First-principles data

| compound | system | method | remark | result |
|---|---|---|---|---|
| Ga vacancy (V_Ga) near the heterojunction of pseudomorphic In<sub>0.5</sub>Ga<sub>0.5</sub>As with InP(001) | 8.1 Å into the In0.5Ga0.5As from interface 1, at a site bonded to 4 As | HSE06 | one site in one model; the defect moves or rebonds away from this site | net spin moment (charge state +3) 0.00 μB; shortest distance across the vacancy, As-As (charge state +3) 2.47 Å |
| Ga DB (3 N back-bonds) with Ge on the Ga site, SiO<sub>2</sub> on polar GaN, near-interface | 0.6 Å into the GaN from interface 1, the Ga face, (0001), of GaN against SiO2 | HSE06 | one site in one model | net spin moment (charge state -1) 1 μB; length of the Ge atom's shortest bond, to N (charge state -1) 2.007 Å; intrinsic atomic orbital (IAO) charge of the Ge atom (charge state -1) 0.64 e; largest Hirshfeld spin of one atom, on Ga (charge state -1) 0.51 μB |
| Si dangling bond (backed by one Ge, one O and one Si) with P in place of the Si near the interface of HfO2/SiO2 on Si0.5Ge0.5(001) strained to Si | 0.4 Å into the Si0.5Ge0.5 from interface 4, the lower (001) face of Si0.5Ge0.5 against SiO2 | HSE06 | one site in one model | net spin moment (charge state 0) 0.00 μB; length of the P atom's shortest bond, to O (charge state 0) 1.632 Å; intrinsic atomic orbital (IAO) charge of the P atom (charge state 0) 0.39 e |
| oxygen-vacancy–nitrogen complex near the interface of an amorphous HfO<sub>2</sub> film on amorphous SiO<sub>2</sub> | 0.3 Å into the amorphous HfO2 from interface 1 | HSE06 | one site in one model | net spin moment (charge state -1) 0.00 μB; length of the N atom's shortest bond, to Si (charge state -1) 1.671 Å; intrinsic atomic orbital (IAO) charge of the N atom (charge state -1) -1.06 e |
| interstitial O near the interfaces of the Hf<sub>0.5</sub>Zr<sub>0.5</sub>O<sub>2</sub>/SiO<sub>2</sub> stack on Si(001) | 1.9 Å into the amorphous Hf0.5Zr0.5O2 from interface 3, the second interface of SiO2 with Hf0.5Zr0.5O2, bonded to 1 Hf + 1 O + 1 Zr at charge 0, bonded to 1 Hf + 1 Zr at charge -2 | HSE06 | one site in one model; the defect moves or rebonds away from this site; its depth differs with its charge | net spin moment (charge state -2) 0.00 μB; length of the O atom's shortest bond, to Hf (charge state -2) 1.955 Å; intrinsic atomic orbital (IAO) charge of the O atom (charge state -2) -0.72 e |
| near-interface N_O in an a-Al<sub>2</sub>O<sub>3</sub>/a-InGaZn<sub>4</sub>O<sub>7</sub> stack | 5.2 Å into the amorphous Al2O3 from interface 1, at a site bonded to 3 Al | HSE06 | one site in one model | net spin moment (charge state -1) 0.00 μB; length of the N atom's shortest bond, to Al (charge state -1) 1.778 Å; intrinsic atomic orbital (IAO) charge of the N atom (charge state -1) -1.14 e |
| Si dangling bond (backed by three N) with P in place of the Si near the interface of SiO2 on Si3N4 (model 2) | 2.3 Å into the amorphous Si3N4 from interface 1 | HSE06 | one site in one model; its depth differs with its charge | net spin moment (charge state -1) 1 μB; length of the P atom's shortest bond, to N (charge state -1) 1.696 Å; intrinsic atomic orbital (IAO) charge of the P atom (charge state -1) 0.66 e; largest Hirshfeld spin of one atom, on P (charge state -1) 0.60 μB |
| interstitial H near the interface of amorphous Al2O3 on ZnO(11-20) | 0.8 Å into the ZnO from interface 1, bonded to 1 O at charge +1, bonded to 2 Zn at charge -1 | HSE06 | one site in one model | net spin moment (charge state -1) 0.00 μB; length of the H atom's shortest bond, to Zn (charge state -1) 1.608 Å; intrinsic atomic orbital (IAO) charge of the H atom (charge state -1) -0.59 e |
| interstitial C near the interface of SiO2 on 4H-SiC(11-20) | 0.7 Å into the amorphous SiO2 from interface 2, bonded to 1 C + 1 O at charge +2, bonded to 1 O + 2 Si at charge -2 | HSE06 | one site in one model | net spin moment (charge state +2) 0.00 μB; length of the C atom's shortest bond, to O (charge state +2) 1.135 Å; intrinsic atomic orbital (IAO) charge of the C atom (charge state +2) 0.55 e |
| an O vacancy with added 2 H near the interface of SiO2 on Si(001) (model 2) | 0.8 Å into the Si from interface 1 | HSE06 | one site in one model | net spin moment (charge state +2) 0.00 μB |
| nitrogen vacancy with added chlorine near the interface between Si<sub>3</sub>N<sub>4</sub> and (001) silicon | 0.1 Å into the Si from interface 1 | HSE06 | one site in one model | net spin moment (charge state -1) 1 μB; length of the Cl atom's shortest bond, to Si (charge state -1) 2.110 Å; intrinsic atomic orbital (IAO) charge of the Cl atom (charge state -1) -0.27 e; largest Hirshfeld spin of one atom, on Si (charge state -1) 0.42 μB |
| interstitial O near the interface of Al2O3 on cation-terminated In0.5Ga0.5As(001) | 0.7 Å into the In0.5Ga0.5As from interface 2, the lower cation-terminated (001) face of In0.5Ga0.5As against Al2O3, bonded to 1 As + 1 In at charge +2, bonded to 1 Al + 1 Ga + 1 In at charge -2 | HSE06 | one site in one model; the defect moves or rebonds away from this site; its depth differs with its charge | net spin moment (charge state -1) 1 μB; length of the O atom's shortest bond, to Al (charge state -1) 1.765 Å; intrinsic atomic orbital (IAO) charge of the O atom (charge state -1) -0.84 e; largest Hirshfeld spin of one atom, on As (charge state -1) 0.60 μB |
| an O vacancy with added SH near the interface of amorphous SiO2 on amorphous InGaZnO4 | 0.8 Å into the amorphous InGaZnO4 from interface 1 | HSE06 | one site in one model; the passivant doesn't stay bonded at the defect | net spin moment (charge state +1) 0.00 μB |
| V_N–2H complex near the Al<sub>2</sub>O<sub>3</sub>/Al<sub>0.25</sub>Ga<sub>0.75</sub>N(0001) interface | 1.5 Å into the Al0.25Ga0.75N from interface 1, the Ga face, (0001), of Al0.25Ga0.75N against Al2O3 | HSE06 | one site in one model; the passivant doesn't stay bonded at the defect; the defect moves or rebonds away from this site; its depth differs with its charge | net spin moment (charge state +4) 1 μB; largest Hirshfeld spin of one atom, on Ga (charge state +4) 0.41 μB |
| nitrogen on the oxygen site with added hydrogen near the interface of a-HfO<sub>2</sub> on a-In<sub>2</sub>O<sub>3</sub> | 2.3 Å into the amorphous In2O3 from interface 1 | HSE06 | one site in one model; the passivant doesn't stay bonded at the defect; its depth differs with its charge | net spin moment (charge state +6) 0.00 μB |
| interstitial H near the interface of SiO2 on Si0.75Ge0.25(001) strained to Si | 0.6 Å into the amorphous SiO2 from interface 1, bonded to 1 Si at charge +1, bonded to 1 Si at charge -1 | HSE06 | one site in one model | net spin moment (charge state +1) 0.00 μB; length of the H atom's shortest bond, to Si (charge state +1) 1.465 Å; intrinsic atomic orbital (IAO) charge of the H atom (charge state +1) -0.10 e |
| interstitial hydrogen close to the interface between pseudomorphic Al<sub>0.5</sub>Ga<sub>0.5</sub>N and GaN(0001) | 2.7 Å into the GaN from interface 1, the Ga face, (0001), of GaN against Al0.5Ga0.5N, bonded to 1 N at charge +1, bonded to 3 Ga at charge -1 | HSE06 | one site in one model | net spin moment (charge state 0) 1 μB; intrinsic atomic orbital (IAO) charge of the H atom (charge state 0) 0.05 e; largest Hirshfeld spin of one atom, on H (charge state 0) 0.36 μB |
| interstitial H near the Al<sub>2</sub>SiO<sub>5</sub>/GaN(0001) interface | 2.8 Å into the amorphous Al2SiO5 from interface 2, the N face, (000-1), of GaN against Al2SiO5, bonded to 1 O at charge +1, bonded to 1 Al at charge -1 | HSE06 | one site in one model; its depth differs with its charge | net spin moment (charge state +1) 0.00 μB; length of the H atom's shortest bond, to O (charge state +1) 0.987 Å; intrinsic atomic orbital (IAO) charge of the H atom (charge state +1) 0.37 e |
| oxygen vacancy with added fluorine near the interface between Si<sub>4</sub>O<sub>5</sub>N<sub>2</sub> and (001) silicon | 0.6 Å into the amorphous Si4O5N2 from interface 1 | HSE06 | one site in one model | net spin moment (charge state +1) 0.00 μB; length of the F atom's shortest bond, to Si (charge state +1) 1.600 Å; intrinsic atomic orbital (IAO) charge of the F atom (charge state +1) -0.54 e |
| oxygen-vacancy–nitrogen complex near the interface of an amorphous Al<sub>2</sub>O<sub>3</sub> film on amorphous InGaZnO<sub>4</sub> | 6.6 Å into the amorphous InGaZnO4 from interface 2 | HSE06 | one site in one model; its depth differs with its charge | net spin moment (charge state +1) 0.00 μB; length of the N atom's shortest bond, to O (charge state +1) 1.477 Å; intrinsic atomic orbital (IAO) charge of the N atom (charge state +1) -0.74 e |
| O vacancy defect near the interface of an amorphous SiO<sub>2</sub> film with a β-Ga<sub>2</sub>O<sub>3</sub>(-201) substrate | 0.9 Å into the β-Ga2O3 from interface 2, at a site bonded to 3 Ga | HSE06 | one site in one model | net spin moment (charge state +2) 0.00 μB; shortest distance across the vacancy, Ga-Ga (charge state +2) 3.41 Å |
| N-vacancy–2H complex near the interface of a Si<sub>2</sub>N<sub>2</sub>O overlayer on Si(001) | 0.2 Å into the Si from interface 1 | HSE06 | one site in one model; the passivant doesn't stay bonded at the defect | net spin moment (charge state +1) 0.00 μB |
| near-interface N_O in an a-Al<sub>2</sub>O<sub>3</sub>/a-InGa<sub>3</sub>Zn<sub>2</sub>O<sub>8</sub> stack | 0.7 Å into the amorphous Al2O3 from interface 1, at a site bonded to 3 Al | HSE06 | one site in one model | net spin moment (charge state +4) 1 μB; length of the N atom's shortest bond, to O (charge state +4) 1.291 Å; intrinsic atomic orbital (IAO) charge of the N atom (charge state +4) 0.15 e; largest Hirshfeld spin of one atom, on N (charge state +4) 0.58 μB |
| interstitial O defect in the near-interface region of an Al<sub>2</sub>O<sub>3</sub>/4H-SiC(0001) stack | 5.0 Å into the 4H-SiC from interface 2, the C face, (000-1), of 4H-SiC against Al2O3, bonded to 1 C + 2 Si at charge +2, bonded to 3 Si at charge -2 | HSE06 | one site in one model | net spin moment (charge state 0) 0.00 μB; length of the O atom's shortest bond, to C (charge state 0) 1.396 Å; intrinsic atomic orbital (IAO) charge of the O atom (charge state 0) -0.67 e |